DFT results

When hafnium interstitial in amorphous TiN (inserted into the largest voids, then relaxed, average over sites) is calculated with PBEsol on r2SCAN geometries (remark: the same calculation in r2SCAN missed its lab check; a learned potential made the glass; the glass settled further at some sites; single hops understate the barrier to diffusion), the barrier of the easiest single hop is 1.86 eV and the solution energy at the easiest hop's saddle (against bulk Hf) is 0.63 eV.

When an extra Cu atom in amorphous TaB2 (relaxed from the largest voids, mean over sites) is calculated with PBEsol on r2SCAN geometries (remark: the same calculation in r2SCAN missed its lab check; a learned potential made the glass; other atoms move most in some hops; single hops understate the barrier to diffusion), the barrier of the easiest single hop is 1.82 eV and the solution energy at the easiest hop's saddle (against bulk Cu) is 2.19 eV.

We ran r2SCAN on gold interstitial in amorphous Pd$_{78}$Cu$_6$Si$_{16}$ (inserted into the largest voids, then relaxed, average over sites) (remark: this method missed its lab check; a learned potential made the glass; other atoms move most in some hops; some hops end in hardly any well; single hops understate the barrier to diffusion) and found that its barrier of the easiest single hop is 0.74 eV.

When molybdenum interstitial in amorphous Ta$_{50}$N$_{32}$O$_{18}$ (inserted into the largest voids, then relaxed, average over sites) is calculated with PBEsol on r2SCAN geometries (remark: the same calculation in r2SCAN missed its lab check; a learned potential made the glass; some hops end in hardly any well; a lower path may be missing; the glass settled further at some sites; single hops understate the barrier to diffusion), the barrier of the easiest single hop is 1.44 eV and the solution energy at the easiest hop's saddle (against bulk Mo) is 2.25 eV.

When tin interstitial in amorphous Cu$_{50}$Ta$_{50}$ (inserted into the largest voids, then relaxed, average over sites) is calculated with r2SCAN (remark: this method missed its lab check; a learned potential made the glass; other atoms move most in some hops; single hops understate the barrier to diffusion), the barrier of the easiest single hop is 1.24 eV.

When zinc interstitial in amorphous Ti$_{37}$Al$_{27}$C$_{36}$ (inserted into the largest voids, then relaxed, average over sites) is calculated with PBEsol on r2SCAN geometries (remark: the same calculation in r2SCAN missed its lab check; a learned potential made the glass; a lower path may be missing; the glass settled further at some sites; some hops end in hardly any well; single hops understate the barrier to diffusion), the barrier of the easiest single hop is 0.98 eV and the solution energy at the easiest hop's saddle (against bulk Zn) is 1.26 eV.

We ran r2SCAN on lanthanum interstitial in amorphous WN (inserted into the largest voids, then relaxed, average over sites) (remark: this method missed its lab check; a learned potential made the glass; a lower path may be missing; other atoms move most in some hops; some hops end in hardly any well; single hops understate the barrier to diffusion) and found that its barrier of the easiest single hop is 3.04 eV and its solution energy at the easiest hop's saddle (against bulk La) is 1.56 eV.

We ran PBEsol on r2SCAN geometries on copper interstitial in amorphous Cu$_{50}$Ta$_{50}$ (inserted into the largest voids, then relaxed, average over sites) (remark: the same calculation in r2SCAN missed its lab check; a learned potential made the glass; single hops understate the barrier to diffusion) and found that its barrier of the easiest single hop is 0.93 eV.

We ran r2SCAN on titanium interstitial in amorphous Ta$_4$N$_5$ (inserted into the largest voids, then relaxed, average over sites) (remark: this method missed its lab check; a learned potential made the glass; some hops end in hardly any well; single hops understate the barrier to diffusion) and found that its barrier of the easiest single hop is 1.66 eV and its solution energy at the easiest hop's saddle (against bulk Ti) is -0.06 eV.

When hafnium interstitial in amorphous Ru$_{50}$Ta$_{50}$ (inserted into the largest voids, then relaxed, average over sites) is calculated with r2SCAN (remark: this method missed its lab check; a learned potential made the glass; some hops end in hardly any well; single hops understate the barrier to diffusion), the barrier of the easiest single hop is 1.83 eV.

We ran r2SCAN on bismuth interstitial in amorphous Ta$_{36}$Si$_{14}$N$_{50}$ (inserted into the largest voids, then relaxed, average over sites) (remark: this method missed its lab check; a learned potential made the glass; some hops end in hardly any well; the glass settled further at some sites; other atoms move most in some hops; single hops understate the barrier to diffusion) and found that its barrier of the easiest single hop is 2.30 eV and its solution energy at the easiest hop's saddle (against bulk Bi) is 4.73 eV.

When tin interstitial in amorphous Ru$_{50}$Ta$_{50}$ (inserted into the largest voids, then relaxed, average over sites) is calculated with r2SCAN (remark: this method missed its lab check; a learned potential made the glass; other atoms move most in some hops; some hops end in hardly any well; single hops understate the barrier to diffusion), the barrier of the easiest single hop is 1.70 eV.

We ran r2SCAN on gold interstitial in amorphous Ta$_{50}$N$_{32}$O$_{18}$ (inserted into the largest voids, then relaxed, average over sites) (remark: this method missed its lab check; a learned potential made the glass; single hops understate the barrier to diffusion) and found that its barrier of the easiest single hop is 2.61 eV and its solution energy at the easiest hop's saddle (against bulk Au) is 3.52 eV.

When tantalum interstitial in amorphous Ta$_2$N (inserted into the largest voids, then relaxed, average over sites) is calculated with RPBE on r2SCAN geometries (remark: the same calculation in r2SCAN missed its lab check; a learned potential made the glass; other atoms move most in some hops; the glass settled further at some sites; some hops don't start from their lowest state; single hops understate the barrier to diffusion), the barrier of the easiest single hop is 1.74 eV and the solution energy at the easiest hop's saddle (against bulk Ta) is 1.96 eV.

When aluminum interstitial in amorphous TaN (inserted into the largest voids, then relaxed, average over sites) is calculated with RPBE on r2SCAN geometries (remark: the same calculation in r2SCAN missed its lab check; a learned potential made the glass; some hops end in hardly any well; some hops don't start from their lowest state; single hops understate the barrier to diffusion), the barrier of the easiest single hop is 1.16 eV and the solution energy at the easiest hop's saddle (against bulk Al) is 1.88 eV.

When titanium interstitial in amorphous TaN (inserted into the largest voids, then relaxed, average over sites) is calculated with r2SCAN (remark: this method missed its lab check; a learned potential made the glass; single hops understate the barrier to diffusion), the barrier of the easiest single hop is 1.72 eV and the solution energy at the easiest hop's saddle (against bulk Ti) is 0.66 eV.